Computed values

r2SCAN gives Ni1 Ru1 Si2 [P21, No. 4] a minimum nearest-neighbour distance of 2.348 Å.

PBE predicts that a neutral nitrogen monovacancy (next to 3 Si) in ordered Ge1.5Si1.5N4 [R3, No. 146] (28-atom supercell, referenced to the pure elements) has an energy of formation of 4.90 eV.

PBE gives the (100) Cd1 Pt2 Sr2 surface [Immm, No. 71] (d_slab = 6.8 Å) a vacuum work function of 3.16 eV.

PBE+D3(BJ) predicts that a sheet of HfSnSe4 [C2/m] (1 layer) has a cleavage energy Ecl of 0.37 J m⁻².

PBEsol gives a (100) film of WP (about 8 Å thick, with Sb for the outermost P) a vacuum work function of 4.71 eV.

revTPSS gives a free-standing 2D crystal of C (carbon) [R-3m, No. 166] (layer count 1) a vacuum work function of 4.16 eV. Experimentally, C (graphene) has a work function of 4.79 eV (quasi-free-standing monolayer on SiC, hydrogen-intercalated).

PBE gives neutral interstitial hafnium in ordered Zr0.5Hf0.5TaN [P4mm, No. 99] (24 atoms/cell) a density of states N(E) averaged over approximately EF ± 0.4 eV of 0.602 states/eV per atom.

revPBE gives a neutral interstitial hydrogen atom in WO3 (tungsten trioxide) [Pm-3m, No. 221] (32 atoms/cell) a net spin magnetization integrated over the cell of 1 μB and a highest spin moment of any atom of 0.892 μB.

optB86b-vdW gives the (11-20) surface of CoCuAl3 [P3m1] (6.1 Å film) (remark: doubtful: it includes the strain energy of another functional's geometry) a surface energy of 1.80 J m⁻².

PBE predicts that a (010)-oriented surface of Ta2O5 (tantalum pentoxide) [Cmmm, No. 65] (d_slab = 19.5 Å) has an E_vac − E_CBM of 4.58 eV. Experiment gives Ta2O5 (phase not stated) an electron affinity of 3.3 eV.

PBEsol predicts that copper at the magnesium position in geikielite (magnesium titanate) [R-3, No. 148] (1 of 8 replaced) has a net spin magnetization integrated over the cell of 0.999 μB and a highest spin moment of any atom of 0.598 μB.

LDA predicts that a (101)-oriented surface of SrFe2As2 (Sr-122) [I4/mmm, No. 139] (d_slab = 7.5 Å) (remark: doubtful) has a density of states N(E) averaged over approximately EF ± 0.2 eV of 0.887 states/eV per atom.

PBE predicts that a free-standing 2D crystal of PbO (lead(II) oxide) has a computed VBM–CBM gap of 2.66 eV.

rSCAN gives the (100) Ag1 F2 Li1 surface [Pmn21, No. 31] (d_slab = 7.8 Å) (remark: doubtful: it includes the strain energy of another functional's geometry) a surface energy of 0.41 J m⁻².

PBE0 gives yttrium at the scandium position (site 4 of 4) in ordered Sc0.875In0.125N [C2/m, No. 12] (1 of 21 replaced) a computed widest band gap in the vicinity of the Fermi level of 2.061 eV and a computed gap between the highest occupied and lowest unoccupied levels of 2.061 eV.

SevenNet-l3i5+D3(BJ) (machine-learned potential) predicts that a free-standing 2D crystal of β-gallium selenide (layer count 1) has a formation energy per atom of -0.50 eV atom⁻¹.

PBE0@PBE gives a free-standing 2D crystal of GaS (gallium(II) sulfide) [P63mc, No. 186] (2 monolayers) an ionization potential (IP) of 6.82 eV. Measurements on GaS (P63/mmc) find an ionisation energy of 6.5 eV.

PBE+D3(BJ) predicts that the (0001) alpha-quartz germanium dioxide surface [P3221, No. 154] (d_slab = 7.6 Å) has an E_vac − E_CBM of 5.47 eV.

RPBE predicts that O8 Ti1 V3 [C2/m, No. 12] has a net magnetic moment μ of 0.25 Bohr magnetons per atom.

HSE06 gives Hg substituting for In in a sheet of InGa3Se4 (1 in 4) a computed widest band gap in the vicinity of the Fermi level of 1.587 eV, a computed gap between the highest occupied and lowest unoccupied levels of 0.595 eV, a net spin magnetization integrated over the cell of 1 μB and a highest spin moment of any atom of 0.112 μB.

RPBE gives tin at the gallium position in Ca1 Ga1 [Cmcm, No. 63] (dopant: Sn, 12.5%) a density of states N(E) averaged over approximately EF ± 0.4 eV of 0.540 states/eV per atom.

revPBE+D3(BJ) predicts that the (100) Ag1 Li2 Sb1 surface [Cmcm, No. 63] (d_slab = 8.1 Å) has an E_vac − E_CBM of 2.85 eV.

r²SCAN+rVV10 predicts that ordered Sn0.5Ge0.5 [F-43m, No. 216] has a mean atomic volume of 28.5 Å³/atom.

optB88-vdW gives a neutral sulfur monovacancy in S1 Se3 Ta1 W1 [P3m1, No. 156] (24-atom supercell, referenced to the pure elements) an energy of formation of 3.68 eV.